First-principles data

1. amorphous Ga-Zn-O with Ga:Zn = 2:1, O atom (bonded to 2 Ga and 1 Zn; 2.43 Å from the defect) at an O vacancy with one H 2.0 Å away (charge -1; as H on metal; the missing O was bonded to 2 Ga and 2 Zn; the metals nearest to the vacant site are Ga at 1.5 Å, Zn at 1.6 Å, Ga at 2.0 Å, Zn at 2.7 Å and Zn at 2.8 Å): r²SCAN (remark: such values missed their lab check; a learned potential made the glass; metals trap two of the electrons) ¹⁷O NMR quadrupolar coupling parameter C_Q -2.73 MHz, ηQ 0.89
2. restructured clean β-Si₃N₄(0001) after N-to-Br exchange of 1.3 N nm⁻² at 3 Br per N removed, reaction N(surface) + 3/2 Br2(g) → 3 Br(surface) + 1/2 N2(g), 1.50 nm² cell: HSE06//r2SCAN+rVV10 (remark: not checked against measurements; a rebuilt layer, which a real surface needn't reach; its edge-sharing tetrahedra may be unusually reactive) avg. reaction energy, zero to current coverage -7.22 eV
3. O₃ adsorbate on fluorinated MgO(111), σ(bridging F) = 13.1 nm⁻², coverage 1.09 per nm², intact: rev-vdW-DF2//r2SCAN+rVV10 (remark: not checked against measurements) E_ads (negative for stable adsorption) -0.12 eV
4. cation-deficient wurtzite Al₀.₇₅Sc₀.₂₅N with 2.08% of cation sites vacant to compensate O on 6.25% of anion sites, (0001) film at -1% biaxial strain, one quasi-random Al35Sc12N45O3 cell, uniform polarization reversal through the layered hexagonal structure: HSE06 on r2SCAN+rVV10 geometries (remark: not checked against measurements) polarization switching barrier 351.9 meV per formula unit
5. HfO2 (space group Pca21), Mg on Hf's site next to a vacancy of O, charge -1, spin 1/2, on the O site with 3 Hf at a mean 2.10 Å, about C1 symmetry: HSE (remark: the electron may be partly the host's own) total spin population on the Hf atoms 0.50 electrons, total spin population on the Mg atoms 0.13 electrons, total spin population on the O atoms 0.37 electrons
6. bare GaN (10-10) substrate, surface Ga atom (bonded to 3 N, and to Cl of the adsorbate; 0.1 Å below the adsorbate-free surface's top heavy atom; Ga-N 1.89 to 1.99 Å, Ga-adsorbate Cl 2.25 Å; one of 2 alike) beside intact adsorbed TaCl5, coverage 1.01 per nm²: HSE06 ΔSCF on r2SCAN+rVV10 geometries (remark: its lab check passed, but had no case like this; partly dissociated, with a bond stretched by over 18%) binding energy offset of the gallium 2p3/2 photoemission peak from the substrate's own peak 0.99 eV
7. α-Al₂O₃ (space group R-3c, rhombohedral), hafnium–calcium complex (Hf_Al–Ca_Al), charge +1, spin 1/2, about C1 symmetry, nucleus: O with 4 Al at 1.87 to 2.18 Å and 1 O at 2.12 Å, with the most spin: PBEsol on HSE06 geometries a_iso(¹⁷O) -36.0 MHz, ¹⁷O dipolar hyperfine coupling T (A∥ = a_iso + 2T) -63.2 MHz, ¹⁷O CQ -5.96 MHz, integrated spin magnetization in the atom's Voronoi volume 0.392 electrons
8. Ta₂AlC (space group P6₃/mmc, hexagonal), antimony at the aluminum position (Sb_Al): optB86b-vdW on r2SCAN geometries (remark: not checked against measurements) solution energy of Sb relative to bulk Sb and bulk Al 0.90 eV
9. zinc-blende GaAs (space group F-43m, cubic), vacancy–sulfur complex (V_Ga–S_As), net spin 1 μB at charge -1 and 0 μB at charge -2: HSE06 + one-dimensional multiphonon theory (remark: from an extrapolated curve; other routes probably dominate; such values missed their lab check badly, and real capture can be far faster) direct multiphonon hole capture cross-section at room temperature, charge state -2 1.3e-16 cm², direct multiphonon hole capture cross-section at 150 K, charge state -2 3.1e-18 cm², direct multiphonon hole capture cross-section at 450 K, charge state -2 1.1e-15 cm², direct multiphonon hole capture coefficient at room temperature for the defect in charge state -2 2e-09 cm³/s, local Arrhenius activation energy of the cross-section for capturing a hole at charge -2, near 300 K 0.14 eV
10. α-cristobalite SiO₂(101) slab bearing 4.9 single silanols (≡Si-OH) per square nanometer of surface, band of the O-H stretch of weakly hydrogen-bonded OH bonded to Si (the lower in wavenumber of 2 such; 2 modes per cell) at the reacting site before the step O-H* + HfCp(NMe2)3 → O-Hf(C5H5)(NMe2)2* + HNMe2, 1.6 nm² cell: r2SCAN+rVV10 (remark: such values missed their lab check in r2SCAN+rVV10) intensity-weighted band centre (harmonic) 3697 cm^-1, harmonic band position after H → D exchange 2693 cm^-1
11. a-InGaZnO (In:Ga:Zn = 1:1:4), Zn atom (neighbours O at 1.90, 1.95, 2.01 and 2.06 Å; nearest metal Zn at 2.81 Å; 4.79 Å from the defect) at an O vacancy holding one H (charge 0; as H on metal; the missing O was bonded to 1 In and 2 Zn; nearest metals Zn at 1.6 Å, In at 2.1 Å, In at 2.5 Å, Ga at 3.0 Å and Zn at 3.0 Å): r²SCAN (remark: not checked against measurements; a learned potential made the glass; the isotropic part lacks core polarization; this form is never the stable one in HSE06) isotropic value of the ⁶⁷Zn hyperfine A tensor 13.4 MHz, smallest-magnitude principal value of the ⁶⁷Zn hyperfine tensor 12.6 MHz, principal ⁶⁷Zn HFCC (middle in magnitude) 12.9 MHz, ⁶⁷Zn HFC tensor principal value of greatest magnitude 14.6 MHz
12. interfacial Cr in the Rh(111)/Al₂O₃(0001) coincidence interface (alpha polymorph of Al₂O₃, Al-terminated), one solute atom per 0.75 nm², matched at 3:1 surface cells, rotated by 30°, Al2O3 strained by -2.2% and -2.2%: GGA-PBEsol (remark: not checked against measurements; an idealized interface, with no sites tried inside the Al2O3; the cell's two interfaces act on each other across the thin layer) solute segregation energy to the lowest-energy site from a substitutional site in bulk Rh (negative if bound) -0.31 eV